When PtSbS (P213) (at 4 GPa) is calculated with MS-PBEl, the atomic volume is 19.3 Å³ per atom.
We ran SOGGA on Hf$_4$Ti$_2$SiGe$_3$ (Amm2) (-2.4% uniaxial strain along [100]) and found that its atomic volume is 17.1 Å³ per atom.
When HMnOI (Pmc21) (-3% biaxial strain in the (010) plane, other dimensions held) is calculated with CHGNet 0.3.0 (machine-learned potential), the strain energy is 5.938 meV atom⁻¹ and the average of the two in-plane principal stresses (tension taken as positive) is -1.803 GPa.
When Ni9AuSn2 (P4/mmm) is calculated with r²SCAN (remark: doubtful), the atomic volume is 12.5 Å³ per atom.
When orthorhombic Ti$_3$Sn is calculated with r2SCAN+D3(BJ), the N(E) within ~0.2 eV of E$_F$ is 0.860 states/eV per atom.
When Mo4AlGeC2 (P-6m2) is calculated with PET-OMat-S (machine-learned potential), the compression modulus is 194 GPa.
We ran HSE06 on NaCd$_2$InS$_4$ (Pmm2) and found that its median of the optical transition energies is 6.571 eV.
When YCoGa$_5$ (P4/mmm) is calculated with PET-OMat-S (machine-learned potential), the atomic volume is 17.5 Å³ per atom.